Computed values

the aqueous conversion of [Co(NH3)(OH)(H2O)4]²⁺ (octahedral, singlet) to [Co(NH3)(OH)(H2O)4]²⁺ (octahedral, quintet) | r2SCAN-D4/SMD//B3LYP-D4 with no outer waters (remark: not checked against measurements) | standard Gibbs energy change at 25 °C 22.8 kJ/mol
the aqueous conversion of [CoCl2(OH)(H2O)2]⁻ (trigonal bipyramidal, quartet) to [CoCl2(OH)(H2O)]⁻ (tetrahedral, quartet), balanced by liquid water | ωB97M-V/SMD//B3LYP-D4 with 12 explicit outer waters and a learned potential's vibrations (remark: not checked against measurements; unsure by about 10 kJ/mol) | standard Gibbs energy change at 25 °C 3.0 kJ/mol
aqueous conversion of [La(HO2)3(H2O)3] (roughly tricapped trigonal prismatic, singlet, ligand bound by 3 O and 3 OH, protonated at coordinated O ×3) to [La(HO2)3(H2O)3] (dodecahedral, singlet, ligand bound by 3 O and 2 OH, protonated at O and coordinated O ×2), ligand, in any protonation state: peroxide | LC-ωPBE-D3(BJ)/SMD//B3LYP-D4 with no outer waters (remark: not checked against measurements) | standard Gibbs energy change at 25 °C 20.6 kJ/mol
aqueous conversion of [Zr(C2H5NO2)(OH)2(H2O)4]²⁺ (distorted dodecahedral, singlet, ligand bound by 2 carboxyl O, protonated at amine N) to [Zr(C2H5NO2)(OH)2(H2O)3]²⁺ (octahedral, singlet, ligand bound by 1 carboxyl O, protonated at amine N), balanced by liquid water; ligand, in any protonation state: glycinate | ωB97M-V/SMD//B3LYP-D4 with no outer waters (remark: not checked against measurements) | standard Gibbs energy change at 25 °C 5.6 kJ/mol
the aqueous conversion of [Ga(H2PO4)(OH)(H2O)4]⁺ (octahedral, singlet, ligand bound by 1 phosphoryl O, protonated at phosphoryl O ×2) to [Ga(HPO4)(H2O)4]⁺ (octahedral, singlet, ligand bound by 2 phosphoryl O, protonated at phosphoryl O), balanced by liquid water; ligand, in any protonation state: phosphate | PBE0-D3(BJ)/SMD//B3LYP-D4 with no outer waters (remark: not checked against measurements) | standard Gibbs energy change at 25 °C 21.1 kJ/mol
the aqueous conversion of [CdCl2(H2O)4] (octahedral, singlet) to [CdCl2(H2O)3] (trigonal bipyramidal, singlet), balanced by liquid water | r2SCAN-D4/SMD//B3LYP-D4 with no outer waters (remark: not checked against measurements) | standard Gibbs energy change at 25 °C -4.1 kJ/mol
the aqueous conversion of [Sn(C2H6O7P2)(OH)2(H2O)2] (octahedral, singlet, ligand bound by 2 phosphoryl O, protonated at alcohol O and phosphoryl O ×2) to [Sn(C2H7O7P2)(OH)3(H2O)2] (octahedral, singlet, ligand bound by 1 phosphoryl O, protonated at alcohol O and phosphoryl O ×3), balanced by liquid water; ligand, in any protonation state: 1-hydroxyethane-1,1-diphosphonate | LC-ωPBE-D3(BJ)/SMD//B3LYP-D4 with no outer waters (remark: not checked against measurements) | standard Gibbs energy change at 25 °C 31.0 kJ/mol
aqueous conversion of [Ge(C6H6O7)(OH)2(H2O)] (trigonal bipyramidal, singlet, ligand bound by 1 alcohol O and 1 carboxyl O, protonated at carboxyl O ×2) to [Ge(C6H6O7)(OH)2] (tetrahedral, singlet, ligand bound by 1 alcohol O and 1 carboxyl O, protonated at carboxyl O ×2), balanced by liquid water; ligand, in any protonation state: citrate | PBE0-D3(BJ)/SMD//B3LYP-D4 with no outer waters (remark: not checked against measurements) | standard Gibbs energy change at 25 °C 1.9 kJ/mol